First-principles data

With r2SCAN, we obtain for an O atom (neighbours Ga at 1.84 Å (which has 4 O), Zn at 1.88 Å (3 O), Ga at 1.98 Å (3 O); 3.1 Å from the defect) at an O vacancy (charge 0; the missing O was bonded to 1 Ga and 2 Zn; nearest metals Ga at 1.5 Å, Zn at 1.7 Å, Zn at 2.8 Å, In at 3.1 Å and Ga at 3.6 Å) in a-InGaZnO4 at a low density of 4.75 g/cm³ (remark: such values missed their lab check; a learned potential made the glass) a quadrupole coupling C_Q of ¹⁷O of 5.19 MHz and a field-gradient asymmetry η of 0.35.